DFT results

r2SCAN+rVV10 gives the rubidium zinc antimonide RbZnSb (space group No. 187) a computed band-gap energy of 0.83 eV.

hybrid DFT (HSE06) gives OsNF3 (space group No. 63) a computed band-gap energy of 1.10 eV.

hybrid DFT (HSE06) predicts that the calcium magnesium vanadium oxide CaMg14VO16 (space group No. 47) has a computed band-gap energy of 2.76 eV.

r2SCAN+U predicts that Li2V3SbO8 (space group No. 166) has a computed band-gap energy of 1.41 eV.

hybrid DFT (HSE06) predicts that the magnesium cadmium zinc selenide MgCdZn2Se4 (space group No. 121) has a computed band-gap energy of 2.44 eV.

hybrid DFT (HSE06) gives C22H14F2 (space group No. 2) a computed band-gap energy of 3.78 eV.

hybrid DFT (HSE06) predicts that MgAs2O4 (space group No. 135) has a computed band-gap energy of 4.16 eV.

r2SCAN+rVV10 predicts that the rhenium fluoride ReF5 (space group No. 15) has a computed band-gap energy of 1.14 eV.

hybrid DFT (HSE06) gives C16H18NPS2 (space group No. 2) a computed band-gap energy of 3.50 eV.

hybrid DFT (HSE06) gives C8H7CuIN3 (space group No. 2) a computed band-gap energy of 2.61 eV.

r2SCAN+U predicts that MnFe3Sn2(PO4)6 (space group No. 146) has a computed band-gap energy of 0.72 eV.

hybrid DFT (HSE06) predicts that the silver manganese bromide Ag2MnBr6 (space group No. 58) has a computed band-gap energy of 0.00 eV.

DFT (r2SCAN) predicts that K2Sb4O7 (space group No. 15) has a computed band-gap energy of 3.32 eV.

hybrid DFT (HSE06) predicts that BiFeO3 (space group C2/c) has a computed band-gap energy of 3.36 eV.

hybrid DFT (HSE06) predicts that NaPuMoO4(SeO4) (space group No. 82) has a computed band-gap energy of 2.67 eV.

DFT (r2SCAN) predicts that CsRb3Zn2H8 (space group P-3m1) has a computed band-gap energy of 3.35 eV.

hybrid DFT (HSE06) predicts that the lead copper protactinium sulfide Pb2CuPaS5 (space group No. 36) has a computed band-gap energy of 1.72 eV.

hybrid DFT (HSE06) predicts that Sr2Zn(BO3)2 (space group No. 12) has a computed band-gap energy of 5.83 eV.

r2SCAN+rVV10 predicts that CrUSe4 (space group P2/m) has a computed band-gap energy of 0.68 eV.

hybrid DFT (HSE06) predicts that Hg2VO3(AsO4) (space group No. 8) has a computed band-gap energy of 3.00 eV.

DFT (r2SCAN) predicts that the yttrium zinc telluride Y2Zn2Te (space group No. 187) has a computed band-gap energy of 0.00 eV.

DFT (r2SCAN) gives the Ir-Zn-Al compound Ir2ZnAl8 (space group No. 12) a computed band-gap energy of 0.00 eV.

hybrid DFT (HSE06) gives TeSe (space group No. 63) a computed band-gap energy of 0.00 eV. In the lab, Se0.5Te0.5 (alloy, P3121) shows an optical gap of 0.75 eV (approximate, nominal composition, optical absorption).

hybrid DFT (HSE06) predicts that K2LaSmS4 (space group P2/m) (remark: 4f levels left out) has a computed band-gap energy of 3.28 eV.